PBEsol on HSE06 geometries gives a complex of tellurium on a lattice site and zinc on a lattice site in diamond cubic Si (Fd-3m) (charge +1, spin 1/2, about Cs symmetry, nucleus: Te with 3 Si at 2.58 to 2.59 Å and 1 Zn at 2.69 Å, part of the defect, 3.94 Å from the atom with the most spin) (remark: probably depends on the cell's size; the isotropic part lacks core polarization; in a test radical the isotropic part was over 25% off the all-electron value) an A_iso(¹²⁵Te) of 24.2 MHz and an anisotropic ¹²⁵Te hyperfine constant b (A∥ = a + 2b) of -7.20 MHz.